Simulation summary

non-crystalline In–Ga–Zn oxide with [In]:[Ga]:[Zn] = 1:3:2, O atom (bonded to 2 Ga and 2 Zn; 3.50 Å from the defect) at interstitial H (charge +1; as a hydroxyl; nearest metals Zn at 2.2 Å, Zn at 2.4 Å, In at 2.6 Å, Zn at 2.6 Å and Ga at 2.9 Å)
functional: HSE06 on r²SCAN geometries
remark: such values missed their lab check; a learned potential made the glass
oxygen-17 quadrupolar coupling C_Q: -2.22 MHz

non-crystalline In–Ga–Zn oxide with [In]:[Ga]:[Zn] = 2:1:1, O atom (bonded to 2 In and 1 Zn; 3.95 Å from the defect) at an O vacancy with one H 3.7 Å away (charge -1; as H on metal; the missing O was bonded to 1 In, 1 Ga and 1 Zn; the metals nearest to the vacant site are In at 2.2 Å, In at 2.6 Å, Ga at 3.3 Å, Zn at 3.6 Å and Ga at 3.8 Å)
functional: LAK on r²SCAN geometries
remark: such values missed their lab check; a learned potential made the glass; it may ionize in a larger cell; metals trap two of the electrons, and in HSE06 such forms are almost never as stable as charge +1; includes a lasting rearrangement of the glass
oxygen-17 quadrupolar coupling C_Q: 4.69 MHz

zinc-blende GaP, interstitial hydrogen (H_i), total spin moment of 0 μB in the +1 charge state and 1 μB in the 0 charge state, with a metastable structure in the 0 charge state
functional: HSE06
remark: one charge is never the lowest (negative U); such values missed their lab check
lattice relaxation energy in charge state +1, starting from the relaxed structure of charge state 0: 0.37 eV
S (q = +1, from the q = 0 geometry): 14
effective vibrational energy ħΩ of the charge +1 state along the +1/0 configuration coordinate: 25 meV
lattice relaxation energy in charge state 0, starting from the relaxed structure of charge state +1: 0.17 eV
S (q = 0, from the q = +1 geometry): 8.3
effective vibrational energy ħΩ of the charge 0 state along the +1/0 configuration coordinate: 19 meV

NbN in P-6m2, substitutional Au impurity at the N site
functional: RPBE on r²SCAN geometries
remark: not checked against measurements
Au impurity formation energy, referenced to bulk Au and N2: 10.03 eV